DFT results

According to r2SCAN meta-GGA, tetragonal In1 Mg1 Sn6 [P4/mmm] has a stiffness coefficient c11 of 55.3 GPa, a stiffness coefficient c12 of 49.6 GPa, a stiffness coefficient c13 of 46.3 GPa, a stiffness coefficient c33 of 52.5 GPa, a stiffness coefficient c44 of 5.1 GPa and a stiffness coefficient c66 of 22.9 GPa. According to r2SCAN+rVV10, SeOF [P1] has a conduction-band mass along the layers of 1.1 m_0, an n-type DOS effective mass of 2.1 m_0, a Nc at 300 K of 7.4e+19 per cm³, an energy distance from the lowest conduction band to the next of 1.80 eV, a hole effective mass mp* of 1.9 m_0 and an in-plane hole effective mass of 1.3 m_0. According to r2SCAN meta-GGA, SrTeO3 [Pnma] has an n-type DOS effective mass of 5.8 m_0, a Nc at 300 K of 3.5e+20 per cm³, an energy distance from the lowest conduction band to the next of 0.00 eV, a hole effective mass mp* of 1.5 m_0, a mdh* of 1.7 m_0 and a Nv at 300 K of 5.6e+19 per cm³. At the r2SCAN meta-GGA level, cubic Cu4 F12 Sr1 [Im-3] shows a DOS at the Fermi level of 0.080 per eV per atom. According to r2SCAN + SOC, monoclinic Ba2 Ca1 Se4 Sn1 [P2/m] has a valence-band spin splitting Δv of 0.00 meV, a valence-band spin-splitting coefficient α of 0.00 eV Å, a SOC-induced conduction-band spin splitting of 0.00 meV and a SOC-induced spin-splitting parameter α (conduction band) of 0.00 eV Å. At the r2SCAN meta-GGA level, Hf2Ru3Ga [P4/mmm] shows a CIELAB lightness L* of 75, a CIELAB red-green coordinate a* of -1, a yellowness (b*) of -2 and a chroma (C*ab) of 2. At the r2SCAN meta-GGA level, orthorhombic In3 Mg5 [Fmmm] shows a stiffness coefficient c11 of 79.7 GPa, a stiffness coefficient c12 of 31.0 GPa, a stiffness coefficient c13 of 29.1 GPa, a stiffness coefficient c22 of 78.5 GPa, a stiffness coefficient c23 of 28.4 GPa and a stiffness coefficient c33 of 81.7 GPa. According to r2SCAN meta-GGA, hexagonal Cu3 Mg2 Zn1 [P63/mmc] has a Cu 3d electron count per atom (filled states) of 9.8, a copper 3d band centre (filled states only, Fermi level at zero) of -3.18 eV, a Zn 3d electron count per atom (filled states) of 10 and a zinc 3d band centre (filled states only, Fermi level at zero) of -7.55 eV. At the r2SCAN+U level, monoclinic Cl6 Cs3 I2 U1 [C2/m] shows a U magnetic moment of 1.15 μB. According to r2SCAN meta-GGA, hexagonal Al3 Hf3 Ni1 Pd2 [P-62m] has a DOS at the Fermi level of 0.25 per eV per atom. According to r2SCAN+rVV10, monoclinic S2 Sb1 [P21] has a first-order pressure coefficient of the electronic gap of -108 meV/GPa, a computed slope of Eg versus the natural logarithm of volume of 2.10 eV, a computed V(∂Eg^dir/∂V) of 2.33 eV and a K of 19.4 GPa. According to r2SCAN meta-GGA, monoclinic Au5 In1 [C2/m] has a mean atomic volume of 18 Å^3/atom.